## Ca6Tl5 (Immm)
r2SCAN+rVV10 results
shear modulus: 19 GPa
Young's modulus: 48 GPa

## CaSc4Rh5 (P4/mmm)
r²SCAN results
shear modulus: 56 GPa
Young's modulus: 146 GPa

## LaIr5 (P6/mmm)
GGA-PBEsol results
shear modulus: 93 GPa
Young's modulus: 248 GPa

## Zr5CuPb3 (P6_3/mcm)
r2SCAN+rVV10 results
shear modulus: 69 GPa
Young's modulus: 172 GPa